First-principles data

At the LAK on r2SCAN geometries level, an In atom (neighbours O at 2.09, 2.10, 2.10 and 2.25 Å; nearest metal Ga at 3.21 Å; 2.03 Å from the defect) with the most spin in its sphere at an O vacancy holding one H (charge 0; as H on metal; the missing O was bonded to 2 In, 1 Ga and 1 Zn; nearest metals In at 1.9 Å, In at 2.0 Å, In at 2.6 Å, In at 2.8 Å and Ga at 3.4 Å) in amorphous InGaZnO_x (In/Ga/Zn molar ratio 2/3/1) (remark: a learned potential made the glass; this form is never the stable one in HSE06) shows a local s spin magnetization inside the PAW sphere of 0.064 electrons, a np↑ − np↓ within the atomic PAW sphere of 0.039 electrons and a nd↑ − nd↓ in the atom's PAW sphere of 0.012 electrons. At the PBEsol + Landauer transport level, the Σ19 (331)[1-10] symmetric tilt grain boundary in rock-salt TiC (remark: the same calculation in r2SCAN missed its lab check on pure metals' clean boundaries) shows an area-normalized resistance of 14.2 fΩ m², an average electron reflection coefficient of 82.2 % and a Landauer conductance per unit area of 0.05772 ×10¹⁵ S/m². At the r2SCAN + dilute-defect thermodynamics level, Ca on Si's site in CaSi2 in R-3m (the 6c Si site whose nearest neighbor is Si at 2.43 Å) (remark: not checked against measurements) shows a low-T effective defect formation energy, E_f^eff, for the on-stoichiometry crystal of 4.25 eV. According to transition-state theory on HSE06-D3(BJ)//r2SCAN+rVV10, the reaction SnCl2(g) → SnCl2* (addition to dangling bonds; the Sn atom bridges the two sites) at two bonded surface atoms (bare Si and bare Si) on otherwise H-terminated Si(110) (1.25 nm² simulation cell) (remark: r2SCAN+rVV10 missed its lab check on barriers; a barrierless path may exist; a lower path may exist) has a log10 of the rate coefficient in s⁻¹ for crossing the barrier out of the adsorbed state at 400 °C of 11.0, a log10 of the rate coefficient in s⁻¹ for crossing the barrier out of the adsorbed state at 600 °C of 11.3, a log10 of the rate coefficient in s⁻¹ for crossing the barrier out of the adsorbed state at 800 °C of 11.5 and a log10 of the rate coefficient in s⁻¹ for crossing the barrier out of the adsorbed state at 1000 °C of 11.7. According to HSE06-D3//r2SCAN+rVV10, Si2H6 adsorbed on hydroxylated bixbyite Y2O3(111), with 3.1 bridging OH per nm² (coverage 0.52 per nm², intact) (remark: not checked against measurements) has an adsorption energy, negative when adsorption is favourable of -1.45 eV. At the PBE0-D3(BJ) on r2SCAN+rVV10 geometries level, the reaction As-Se + H2O → As-OH + H-Se of one molecule with one As-Se bond in As₂Se₃ in non-crystalline form (representative scissile bond of 2.43 Å, attacked As center 3-fold coordinated by Se, departing Se 2-fold by As with a bond angle of 98°) (remark: a learned potential made the glass) shows a computed Γ-point band gap of the cell before the molecule is introduced of 2.40 eV, a computed HOMO–LUMO gap of the reactant-complex cell at Γ of 2.38 eV, a computed band gap Eg at Γ for the transition structure of 2.20 eV and a computed Γ-point band gap of the product supercell of 2.25 eV. At the CCSD(T)//ωB97X-D3(BJ) level, the gas-phase dissociative ionization e⁻ + SnH2(PH3) → SnH2 + PH3⁺ + 2 e⁻ (remark: not checked against measurements) shows a minimum energy thermochemically required for the reaction at 0 K of 10.39 eV. At the TASK on r2SCAN geometries level, Si-doped GaAs (F-43m, 6.9×10²⁰ cm⁻³, 3.12% of As sites substituted) (neutral dopants arranged periodically, fixed undoped r2SCAN cell, without spin-orbit interaction) (remark: not checked against measurements) shows a number of free holes per dopant atom of 1. At the HSE06 (partly with r2SCAN force constants) + T-matrix and Boltzmann transport level, Cuᵢ in 3C-SiC (charge +1, defect conc. 1E20 cm-3, w/o free-carrier scattering) (remark: the same calculation in r2SCAN missed its lab check on dopants that give free carriers; the defect's scattering is probably a little low; may not be converged in the phonon mesh) shows a 300 K lattice thermal conductivity with phonon MFPs boundary-limited to 20 nm of 31.1 W/m-K, a 300 K lattice thermal conductivity with phonon MFPs boundary-limited to 100 nm of 68.9 W/m-K and a 300 K lattice thermal conductivity with phonon MFPs boundary-limited to 1000 nm of 113 W/m-K. According to r2SCAN-D4//ωB97X-D3(BJ), the gas-phase dissociative electron attachment e⁻ + SnHMe → SnMe⁻ + H (remark: not checked against measurements) has a minimum energy thermochemically required for the reaction at 0 K of 1.49 eV. At the PBEsol level, randomly placed Al atoms on Ca sites in Al4Ca in I4/mmm (6.0 per 100 lattice sites, or 30% of the Ca sites) (remark: the lattice partly rebuilt itself on relaxing; a cell changed shape, which a film might not allow) shows a D_calc of 2.41 g/cm3 and a ΔV/V0 vs. the defect-free crystal with equal site count (uncertainty ≥ 0.5 percentage points) of -4.1 %. At the LDA level, perovskite SrTiO3 with 1 Ga for Ti and 1 Nb for Ti in 4 formula units (lowest arrangement found, stress-free, space group P4/m, pseudocubic axes a ≤ b ≤ c, single domain at 0 K and fixed strain) (remark: the same calculation in r2SCAN+rVV10 missed its lab check; functionals disagree on whether it's polar; omits the quantum motion that keeps real SrTiO3 non-polar) shows a dielectric constant along b between fields of ±1 MV/cm of 95.8, a P(1 MV/cm) − P(0) along b of 8.40 μC cm⁻² and an energy storage density at 1 MV/cm along b of 3.76 J/cm³. According to r2SCAN with a full core hole, the mean spectrum of 8 random O atoms in amorphous InGaZnO_x (In/Ga/Zn molar ratio 3/1/2) (defect-free, melt-quenched sample 1, broadened by 1 eV, energy scale aligned to the experimental peak of ZnO) (remark: such values missed their lab check; a learned potential made the glass) has a leading-edge position of the O K-edge XAS at σ_abs = 0.25 Mb of 531.58 eV, a centre of gravity of the oxygen K-edge X-ray absorption spectrum over 528–548 eV of 538.38 eV, an energy position of peak 1 of 2 in the O K-edge X-ray absorption near-edge structure of 533.5 eV and an energy of the 2nd of 2 peaks in the O K-edge XANES of 536.9 eV. According to PBEsol on r2SCAN geometries, solute Cu atoms in ZrB₂ in P6/mmm (chemical potentials bounded by the elemental phases or spontaneous vacancy formation, competing compounds not considered) (remark: the same calculation in r2SCAN missed its lab check; may not be converged with the cell's size; this route is in doubt) has an equilibrium activation energy for diffusion by the Zr vacancy mechanism, relative to its most stable site (Zr-rich limit) of 14.30 eV and a B-rich equilibrium activation enthalpy of diffusion via V_Zr, with its most stable site as the zero of energy of 6.87 eV. According to PW6B95-D3(BJ)//ωB97X-D3(BJ), the exchange reaction TiF₄(g) + Al(CH₃)₂Cl(g) → TiClF₃(g) + Al(CH₃)₂F(g) (remark: not checked against measurements) has a ΔH of reaction at 298 K of 2.1 kJ/mol. According to r2SCAN, a 3C-SiC crystal (F-43m) with 1.8×10²¹ gallium atoms per cubic centimeter incorporated on 3.7% of its carbon sites (neutral dopants in a periodic supercell, lattice constants fixed at the undoped r2SCAN values, -43m site symmetry) (remark: not checked against measurements) has an average distance from Ga to its nearest neighbors of 2.143 angstrom, a displacement of the Ga atom from its ideal lattice site of 0.00 angstrom, a total magnetic moment per dopant of 0.73 μB and a mean NN distance dNN of the replaced atom (undoped host) of 1.887 angstrom. According to rev-vdW-DF2, H₂O* on Pt(111) has a ΔE_ZPE upon adsorption of 0.07 eV, a net QTAIM charge on the adsorbate of 0.10 e, a ΔWF on adsorption, 1.29 nm² per adsorbate of -0.44 eV and an upper end of the adsorbate's harmonic vibrational spectrum of 3655 cm^-1. At the r2SCAN-D4//PBE0-D3(BJ) level, gaseous Fe(acnac)2 (acnac: 4-methylamino-3-penten-2-onato) shows a triplet energy relative to the quintet of 37.0 kJ/mol. According to r2SCAN+rVV10, boron-doped Hf₀.₅Zr₀.₅O₂ in the polar Pca2_1 phase, B on 12.5% of cation sites with compensating V_O on 3.12% of O sites (stress-free, Hf₁₄Zr₁₄B₄O₆₂ SQS supercell, one configuration) has an effective coordination number of O of 2.8 and a mean bond distance of O to its bonded neighbours of 1.979 angstrom. At the rev-vdW-DF2 level, cyclo[CH(CH3)CH2CH2CH2CH2] adsorbed on Si-terminated ZrSi2(021) (axes c < a < b) (remark: this method missed its lab check on binding energies) shows an adsorption free energy in the harmonic approximation at 200 °C and 10 Pa of 0.71 eV, an adsorption free energy in the harmonic approximation at 300 °C and 10 Pa of 0.96 eV and an adsorption free energy in the harmonic approximation at 400 °C and 10 Pa of 1.20 eV. According to HSE06, a near-interface N dangling bond back-bonded to two Ga and one Al for Si₃N₄ on polar Al₀.₂₅Ga₀.₇₅N faces (1.0 Å into the Al0.25Ga0.75N from interface 2, the N face, (000-1), of Al0.25Ga0.75N against Si3N4, total charge 0, reaction: N• + H2 → N-H + H) (remark: one path at one site in one model; the dangling bond's spin starts on another atom; the bonds that change differ from those named; the released atom ends up bonded, not free; an end point may not be fully relaxed; more than one step, with one saddle converged; not checked against measurements) has an apparent activation energy relative to the separated neutral dangling bond and gas-phase H₂ of 0.76 eV. According to rev-vdW-DF2//r2SCAN+rVV10, hydroxylated anatase TiO₂(001) (4.7 terminal OH nm⁻²) after exchange of 3.1 OH nm⁻² for F (in-plane supercell area: 1.28 nm2) (remark: a rebuilt layer, which a real surface needn't reach) has a ΔE_vac vs. the unmodified surface (referenced to the potential deep in the slab) of 0.65 eV. According to B3LYP-D4/C-PCM, the second transition state in the aqueous cleavage of the Si-O bond of Si(OH)3-OSn(OH)3 (a cluster model of a silicate of Sn) by H3PO4 (3 further explicit waters, etchant at 1 mol/L, associative path; at this point: H transfer) has a Si–O distance to the leaving group of 1.654 angstrom and a magnitude of the imaginary frequency ν‡ of 694 cm^-1. At the scalar-relativistic r2SCAN level, an isolated neutral O–Ta atom pair (lowest state identified, spin-unrestricted SCF) shows an expectation value of the S² operator with the atoms 0.2 Å apart of 0.75, an expectation value of the S² operator with the atoms 0.25 Å apart of 0.75, an expectation value of the S² operator with the atoms 0.3 Å apart of 0.75, an expectation value of the S² operator with the atoms 0.35 Å apart of 0.75, an expectation value of the S² operator with the atoms 0.4 Å apart of 0.75 and an expectation value of the S² operator with the atoms 0.45 Å apart of 0.75.